According to DD-RSH-CAM, C2H6Hg (P21/c) (on the lattice of C2H6Zn) has a calculated minimum direct energy gap of 6.611 eV. At the DSH level, α-AgAlO2 (uniaxial strain ε = -2.4% along [1-100]) shows a calculated minimum direct energy gap of 4.941 eV. At the PBEsol+D3 level, CdZn5O6 (P3m1) (lattice fixed to that of CuZn5O6) (remark: doubtful: the gap is so narrow that the bands may be crossed or inverted) shows a calculated minimum direct energy gap of 0.145 eV. According to DD-r²SCANH, C8H6S2 (P21/c) (uniaxial strain ε = -1.5% along [001]) has a calculated minimum direct energy gap of 4.847 eV. According to r²SCAN, HgZn3S2Se2 (R3m) (+1% (0001) biaxial strain) has a calculated minimum direct energy gap of 0.615 eV. According to PBEsol+D3(BJ), Ga2Al2PAs3 (P3m1) (uniaxial strain ε = +2% along [0001]) has a calculated minimum direct energy gap of 1.108 eV. At the HISS level, C6H6S6 (P21/c) shows a calculated minimum direct energy gap of 4.004 eV and a directionally averaged hole effective mass (harmonic mean) of 3.728 m_e. According to HSE06, Mg3HgS3Se (Amm2) (lattice fixed to that of Cd3HgS3Se) has a calculated minimum direct energy gap of 2.234 eV and a directionally averaged hole effective mass (harmonic mean) of 0.530 m_e. At the r²SCAN level, Mg2Hg2SSe3 (R3m) (-1.5% uniaxial strain along [1-100]) shows a calculated minimum direct energy gap of 0.390 eV. According to PBEsol+SOC, Ca3HfMn2O9 (P-3m1) has a calculated minimum direct energy gap of 1.755 eV. According to rev-vdW-DF2, C2H3AuClN (P21/m) (at 2 GPa) has a calculated minimum direct energy gap of 3.174 eV. According to DD-r²SCANH, C4H12I4N2 (P-1) (under 3 GPa pressure) has a calculated minimum direct energy gap of 3.341 eV. According to DSH, Al4ZrGeO10 (Amm2) has a calculated minimum direct energy gap of 7.418 eV. According to HSE06+D3(BJ), GeAsSe (Pnna) (uniaxial strain ε = +3% along [100]) has a calculated minimum direct energy gap of 2.333 eV. At the HSE06 level, PbSnMgSe3 (Imm2) shows a calculated minimum direct energy gap of 1.249 eV. According to vdW-DF-cx, Mg4SiGe3N8 (P-4) has a calculated minimum direct energy gap of 3.277 eV.